Simulation summary

When ordered Sc0.5In0.5N (P4/mmm, #123) is calculated with LDA (remark: doubtful), the CBM effective mass is 0.11 m0. When rutile TiO2 (P42/mnm) (+1.8% shear strain between [110] and [001]) is calculated with vdW-DF (remark: doubtful), the CBM effective mass is 0.94 m0. Experimentally, unstrained TiO2 (anatase, I41/amd) has an electron mass of 1 m_e (smallest effective mass, slightly oxygen-deficient). When anti-Ruddlesden–Popper Ba4As2O (I4/mmm) (+2.4% biaxial strain in the (100) plane) is calculated with GLLB-SC, the CBM effective mass is 0.32 m0. We ran PBEsol on a nanosheet of SnGePCl (+0.75% in-plane biaxial strain) (remark: doubtful: the k-points may have missed a band edge, or a crossing of bands) and found that its CBM effective mass is 0.52 m0. We ran PBEsol on Li4ScNbN4 (P2/m, #10) and found that its CBM effective mass is 0.57 m0. We ran LDA on As2SiWO8 (Pm) and found that its CBM effective mass is 1.59 m0. When Li6CSe (R-3m, #166) is calculated with PBEsol, the CBM effective mass is 0.44 m0. We ran optB88-vdW on BaTeF6 (Fdd2, #43) (+2% strain applied along the [010] axis) (remark: doubtful) and found that its CBM effective mass is 3.99 m0. We ran r²SCAN on SrAl2TiO6 (R32, #155) and found that its CBM effective mass is 1.51 m0. We ran AM05+U on CaPbTi2O6 (Pmm2, #25) (remark: doubtful: it relaxed to a cell whose proportions differ from the given one's by over 8%) and found that its CBM effective mass is 0.78 m0. When Ba3ZrTi2O9 (P4/mmm, #123) (applied [100]–[001] shear of +4.5%) is calculated with r²SCAN, the CBM effective mass is 0.71 m0. When MgZn3Se2Te2 (P3m1, #156) is calculated with PBEsol, the CBM effective mass is 0.13 m0.